Calculated properties

According to vdW-DF-C09, GaAl5PSb2As3 (Pm) (remark: doubtful: it includes the strain energy of another functional's geometry) has an energy of mixing from GaAl5PAs5 and GaAl5PSb5 in the Pm structure of 24.33 meV/atom.